Computed values

formula & method & result \\
\hline
Pm-3m SrMnO3(100) on I4mm BaSrTi2O6(110) [perovskite (100)] & r²SCAN+rVV10 with HSE06 band edges & VBO (SrMnO3 − BaSrTi2O6) 0.07 eV; CBO (SrMnO3 − BaSrTi2O6) -1.28 eV \\
TiPtSn(110)/SiGe(110) junction & r²SCAN+rVV10 with HSE06 band edges & VBO (TiPtSn − SiGe) -0.41 eV; CBO (TiPtSn − SiGe) -0.21 eV \\